Calculated properties

## PdY₂Si₃(1 1 1) surface (#69), terminated by 2 Si over 2 Y
r2SCAN results
average surface stress (fxx + fyy)/2 (positive in tension): 1.2 N/m

## HfTi2Mn (Immm), (010) surface, ending in HfTi2Mn over HfTi2Mn
r2SCAN results
average surface stress (fxx + fyy)/2 (positive in tension): 1.8 N/m

## Sc₂SiS(0 1 0) surface (#63), terminated by S over Sc
r2SCAN results
average surface stress (fxx + fyy)/2 (positive in tension): 2.0 N/m

## PuOF (P4/nmm), (001) surface, ending in F over Pu
r2SCAN results
average surface stress (fxx + fyy)/2 (positive in tension): 1.4 N/m

## CsCl-type MgPd (Pm-3m), (111) surface, ending in half a plane of Pd over Mg
r2SCAN results
average surface stress (fxx + fyy)/2 (positive in tension): 1.2 N/m

## Ruddlesden-Popper Cu₂K₃F₇(0 0 1) surface, terminated by F over K
r2SCAN results
average surface stress (fxx + fyy)/2 (positive in tension): 0.3 N/m

## hexagonal Na3Bi (P63/mmc), (10-10) surface, ending in half a plane of Na over Na2Bi
r²SCAN+rVV10 results
average surface stress (fxx + fyy)/2 (positive in tension): 0.4 N/m

## Cu₅Mg₁₃Y₅(0 1 0) surface (#63), terminated by 2 Mg over 2 Mg and 2 Mg
r2SCAN results
average surface stress (fxx + fyy)/2 (positive in tension): 0.0 N/m

## Ge4Te3Se (R3m), (11-20) surface, ending in half a plane of Te over Ge
r²SCAN+rVV10 results
average surface stress (fxx + fyy)/2 (positive in tension): 0.1 N/m

## Nb2P5 (Pnma), (100) surface, ending in P over P
r2SCAN results
average surface stress (fxx + fyy)/2 (positive in tension): 2.9 N/m

## Ga₂Ca₃P₄(1 0 -1) surface (#15), terminated by Ga over CaP
r2SCAN results
average surface stress (fxx + fyy)/2 (positive in tension): 0.3 N/m

## CaCuBi (P63/mmc), (0001) surface, ending in half a plane of Ca over CuBi
r²SCAN+rVV10 results
average surface stress (fxx + fyy)/2 (positive in tension): -0.4 N/m

## Nb2BN (Cmcm), (001) surface, ending in Nb2BN over Nb2BN
r2SCAN results
average surface stress (fxx + fyy)/2 (positive in tension): 1.0 N/m

## Ni₂LaP₂(1 0 3) surface (#139), terminated by Ni over P
r2SCAN results
average surface stress (fxx + fyy)/2 (positive in tension): 0.8 N/m

## Zr2CO (C2/c), (110) surface, ending in ZrO over O
r2SCAN results
average surface stress (fxx + fyy)/2 (positive in tension): 0.8 N/m

## Au₄CaSi₂(0 0 1) surface (#65), terminated by half a plane of CaAu₂ over Au₂Si₂
r2SCAN results
average surface stress (fxx + fyy)/2 (positive in tension): 1.3 N/m